Calculated properties

compound, system, method, remark, result
the reaction MoO2* → MoO* + O* on Mo/N-terminated β-Mo2N(001), -, optB88-vdW//rev-vdW-DF2, this method puts whole depositions too far uphill, energy of reaction with all species adsorbed separately 1.48 eV
a-Si3N4 with 4.3 NH2/nm² and 4.3 NH/nm², "reaction N-H* + BCl3 → N-BCl2* + HCl, 1.16 nm² cell", optB88-vdW//r2SCAN+rVV10, not checked against measurements; its edge-sharing tetrahedra may be unusually reactive; one patch of a glass that a learned potential made; the slab has a lower form, E(separated products) − E(separated reactants) -0.63 eV